Computed values

trigonal Bi₂Te₃ (space group No. 164), +2% isotropic strain within the (0001) plane
functional: rev-vdW-DF2
hole effective mass (harmonic mean over directions): 0.191 m0
strain energy: 4.602 meV atom⁻¹
mean in-plane stress (negative in compression): 1.137 GPa
observed: unstrained Bi2Te3 (R-3m): hole mass = 0.21 m_e (300 K)

D03 Fe₃Al, uniaxially strained by +1.5% along [110]
functional: LDA (VWN)
magnetic moment: 1.37 Bohr magnetons per atom
observed: unstrained Fe3Al (Fm-3m): saturation moment per atom = 1.3 μB

trigonal RbLiGeF₆ (space group No. 149)
functional: WC
remark: doubtful: it includes the strain energy of another functional's geometry
formation enthalpy: -2.74 eV/atom

tetragonal U₂BiN₂ (space group No. 139), +2.4% equibiaxial strain in (001), other strain components zero
functional: GGA-PBEsol
magnetic moment: 0.60 Bohr magnetons per atom

diamond cubic Sn, +4.5% shear, axes [001] and [110]
functional: GFN1-xTB (tight binding)
strain energy: 6.268 meV atom⁻¹
τ_shear: 1.223 GPa

orthorhombic BaCaAg₄Ge₂S₈ (space group No. 16)
functional: HSE
calculated min. direct gap: 1.456 eV

rhombohedral Al₇As₃Bi₄ (space group No. 160)
functional: r²SCAN
remark: doubtful: the gap is so narrow that the bands may be crossed or inverted
calculated min. direct gap: 0.033 eV

monoclinic Si₂H₂Cl₄ (space group No. 14)
functional: r²SCAN+rVV10
calculated density: 1.837 g cm⁻³
mean distance to the closest neighbouring atom: 1.763 angstrom
lattice parameter a: 6.993 angstrom
cell length b: 6.471 angstrom
unit-cell edge length c: 8.295 angstrom
β (conventional cell): 105.6 degrees

YLuZr6Cu4 (space group I4mm)
functional: HSEsol
calculated band gap Eg: 0.00 eV

hexagonal HfSe (space group No. 194)
functional: GGA-PBEsol
bulk modulus K: 141 GPa

trigonal MgCu₅S₃Te₃ (space group No. 156)
functional: PET-OMAD-S (machine-learned potential)
V/N: 21.0 Å³ per atom

trigonal K₂LiMnH₆ (space group No. 164)
functional: MS-B86bl
V/N: 14.5 Å³ per atom

trigonal V₂C (space group No. 164)
functional: HSE
remark: doubtful
⟨vF⟩: 2.804 10⁵ m/s

Ru2SiGe (space group P3m1)
functional: PET-OMAD-S (machine-learned potential)
formation enthalpy: -0.51 eV/atom

hexagonal ScZrN (space group No. 187)
functional: GGA-PBEsol
formation enthalpy: -1.38 eV/atom

tetragonal SnSi₄ (space group No. 141)
functional: r²SCAN
V/N: 22.7 Å³ per atom